Computed values

Within transition-state theory on RPBE with r²SCAN+rVV10's prefactor, a homoepitaxial Cu adatom at a close-packed step of Cu(100), Ni solute atoms sitting in every other site of the step edge (remark: the same calculation in r2SCAN+rVV10 missed its lab check on barriers; the added element's arrangement is assumed) is found to have a k$_{hop}$,down per path (T = 25 °C) of 160 s⁻¹, a k$_{hop}$,down per path (T = 100 °C) of 19000 s⁻¹, a k$_{hop}$,down per path (T = 250 °C) of 4.6e+06 s⁻¹ and a k$_{hop}$,down per path (T = 400 °C) of 9.7e+07 s⁻¹.